## HgZn₄Se₄Te in Imm2, +1.2% biaxial strain in the (001) plane
PBE results
a-axis lattice constant: 4.239 angstrom
b-axis length: 4.239 angstrom
lattice constant c: 29.32 angstrom
density ρ: 5.709 g/cm³
average nearest-neighbour interatomic distance: 2.547 angstrom
d_min(Te–first shell): 2.647 angstrom

## ordered Ge₀.₈₇₅Si₀.₁₂₅C in P3m1, -0.8% biaxial strain in the (0001) plane
GFN1-xTB (tight binding) results
N(E) within ~0.4 eV of EF: 0.202 states/eV per atom
energy difference ΔE with respect to the unstrained lattice: 1.613 meV/atom
mean in-plane stress σ∥ (positive = tensile): -2.434 GPa

## Ru2IrNi2Al5 in P4mm, +0.75% biaxial strain in the (001) plane
PBEsol results
relative change in the (001) interplanar spacing: -0.567 %

## hafnium silicate in I4₁/a, on the lattice of HfGeO4
LDA results
theoretical band gap: 4.69 eV
experiment: unstrained HfSiO4 (amorphous): band gap = 6.0 eV